First-principles data

We ran HSE06 hybrid DFT on the (11-20) surface of Zr4AsN2S (space group P-6m2) (8.4 Å film) and found that its density of states within about 0.2 eV of the Fermi level is 0.387 states/eV per atom.